Formula, System, Method, Remark, "E_sol (bixbyite Y2O3 and H2O consumed, monoclinic ZrO2 released) [eV per Y]", Size of the change in the vacuum-level discontinuity caused by doping [eV]
isolated slab with 6 metal-atom layers built from bulk ferroelectric Pca21 ZrO2 in the (100) orientation, "polar axis c, 1×2 cell, bare, doped with 1 Y for Zr and 1 interstitial H per 51 Å² cell, dopants in the middle layers", LDA on r2SCAN+rVV10 geometries, not checked against measurements; the doped film is only metastable, -0.100, 0.34